magnesium titanium oxide (MgTi2O4) (Fd-3m), -1.6% (001) biaxial strain
functional: PBEsol
electronic DOS in a window of about ±0.4 eV centered on the Fermi energy: 0.558 states/eV per atom
E_strain: 3.754 meV/atom
mean in-plane stress σ∥ (positive = tensile): -3.363 GPa